First-principles data

* TiV6Mo5 (Cmmm): DFT-r2SCAN density of states at the Fermi level 0.89 per eV per atom
* TlPdCe (P-62m): DFT-r2SCAN density of states at the Fermi level 0.86 per eV per atom
* Fe6MgY12 (Im-3): DFT-r2SCAN density of states at the Fermi level 0.94 per eV per atom
* PdMoTa6 (I4/mmm): DFT-r2SCAN density of states at the Fermi level 0.50 per eV per atom